AlGa2Fe6 in C2/m, neutral Al antisite on the Fe site (AlFe) (next to 1 Al, 9 Fe and 4 Ga), supercell size: 27 atoms by HSE06 hybrid DFT => density of states within about 0.4 eV of the Fermi energy 0.250 states/eV per atom, spin polarization P close to the Fermi level -16.97 %, total spin moment per cell 44.84 μ_B, maximum local spin moment 2.949 μ_B
AuV5 in Cmmm by DFT-LDA => density of states within about 0.4 eV of the Fermi energy 1.053 states/eV per atom
PtSn2TiSe8 in P2/m, neutral Pt antisite on the Se site (PtSe) (next to 2 Sn and 1 Ti), supercell size: 24 atoms by HSE06 hybrid DFT => density of states within about 0.4 eV of the Fermi energy 0.054 states/eV per atom
Pd2LaMg10 in Fmmm, Ca atom occupying a La lattice site (CaLa), substitution level 1/4 by DFT (PBEsol) => density of states within about 0.4 eV of the Fermi energy 0.519 states/eV per atom
InZnPd4Sc2 in R-3m, Hf atom occupying a Sc lattice site (HfSc), substitution level 1/8 by HSE06 hybrid DFT => density of states within about 0.4 eV of the Fermi energy 0.412 states/eV per atom
Ni2Cu4Sc5Mg in Cm by DFT (PBEsol) => density of states within about 0.4 eV of the Fermi energy 0.675 states/eV per atom, energy of mixing ΔE_mix (reference states: MgSc5Cu6 and MgSc5Ni6, both in space group Immm) 0.543 meV atom⁻¹
Cu3RuLa4 in Pmm2 by SG4 => density of states within about 0.4 eV of the Fermi energy 0.877 states/eV per atom
SnAu4Ca3 in R-3m by r²SCAN-L => density of states within about 0.4 eV of the Fermi energy 0.395 states/eV per atom
YAsTe in P4/nmm, neutral Te-site vacancy (VTe), supercell size: 48 atoms by vdW-DF3-opt2 => density of states within about 0.4 eV of the Fermi energy 0.249 states/eV per atom
Ni2HfSi2 in I4/mmm, Sb atom occupying a Hf lattice site (SbHf), substitution level 1/5 by HSE06 hybrid DFT => density of states within about 0.4 eV of the Fermi energy 0.313 states/eV per atom
Ir7Si in Fm-3m by r2SCAN meta-GGA => density of states within about 0.4 eV of the Fermi energy 0.744 states/eV per atom
AuNb7 in P4/mmm by SOGGA => density of states within about 0.4 eV of the Fermi energy 0.862 states/eV per atom
Ti2NbHf3C6 in C2/m, neutral Nb antisite on the Hf site (NbHf) (site 1 of 2), supercell size: 24 atoms by r2SCAN meta-GGA => density of states within about 0.4 eV of the Fermi energy 0.220 states/eV per atom
Pd2Ca2Sr in P4/mbm, Ni atom occupying a Pd lattice site (NiPd), substitution level 1/12 by r2SCAN meta-GGA => density of states within about 0.4 eV of the Fermi energy 0.422 states/eV per atom
4Ha-tantalum(IV) selenide, Nb atom occupying a Ta lattice site (NbTa) (site 1 of 3), substitution level 1/12 by DFT (PBEsol) => density of states within about 0.4 eV of the Fermi energy 0.675 states/eV per atom
Co2NiAl in R3m, Zn substituting for Al (next to 6 Al and 6 Co), 25% Zn by optPBE-vdW => density of states within about 0.4 eV of the Fermi energy 1.046 states/eV per atom, spin polarization P close to the Fermi level -44.36 %, total spin moment per cell 12.08 μ_B, maximum local spin moment 1.647 μ_B
titanium trialuminide in I4/mmm, Bi atom occupying a Ti lattice site (BiTi) (site 2 of 2), 25% Bi doping by LAK => density of states within about 0.4 eV of the Fermi energy 0.332 states/eV per atom
Ta2NbTi5C6 in Amm2 by r²SCAN+SOC => density of states within about 0.4 eV of the Fermi energy 0.308 states/eV per atom
K2AuBr4 in P4/mmm, neutral Au vacancy, 28-atom cell by vdW-DF3-opt2 => density of states within about 0.4 eV of the Fermi energy 0.274 states/eV per atom
Sn3Ru2Ti3 in P-62m, neutral Sn antisite on the Ru site (SnRu), supercell size: 24 atoms by v2-sregTM => density of states within about 0.4 eV of the Fermi energy 0.650 states/eV per atom
Cu4Pd8AlMg19 in Cm by HISS => density of states within about 0.4 eV of the Fermi energy 0.275 states/eV per atom
ZrTiV2N4 in R3m, O substituting for N (site 4 of 8), 12.5% O by r2SCAN meta-GGA => density of states within about 0.4 eV of the Fermi energy 0.609 states/eV per atom
Sb3AsTe3 in C2/m, neutral Sb-on-As antisite, 42-atom cell by DFT-LDA => density of states within about 0.4 eV of the Fermi energy 0.183 states/eV per atom
Zn2Au3Sr in P6/mmm, Al atom occupying a Zn lattice site (AlZn), substitution level 1/12 by r²SCAN+SOC => density of states within about 0.4 eV of the Fermi energy 0.379 states/eV per atom